Calculated properties

According to DFT (r2SCAN), orthorhombic Hg2CdSe2Te(110) (Cmc21, orthorhombic) (13.2 Å film) has an ionization potential of 5.52 eV. At the hybrid DFT (HSE06) level, rutile MgF2(100) (P42/mnm, tetragonal) (13.9 Å film) shows an ionization potential of 11.14 eV. According to DFT (PBEsol), monoclinic ordered Mg0.2Cd0.8Se0.2Te0.8(010) (Cm, monoclinic) (9.1 Å film) has an ionization potential of 5.49 eV. At the SOGGA level, the (101) surface of RaZnPF (P4/nmm) (7.6 Å film) shows an ionization potential of 4.03 eV. At the HISS level, a sheet of Ti2Pt3S5Se5 (Cm) (1 layer) (remark: doubtful: this k-mesh is coarse for a metal) shows an ionization potential of 6.58 eV. According to DFT (r2SCAN), triclinic Tl4HgS2(100) (P-1, triclinic) (15.5 Å film) has an ionization potential of 4.55 eV. According to DFT (PBEsol), tetragonal BaLi2SiTe4(100) (I-42m, tetragonal) (3.7 Å film) has an ionization potential of 5.37 eV. According to DFT (r2SCAN), the (100) surface of In2GaPSb2 (I-4m2) (4.4 Å film) has an ionization potential of 4.89 eV.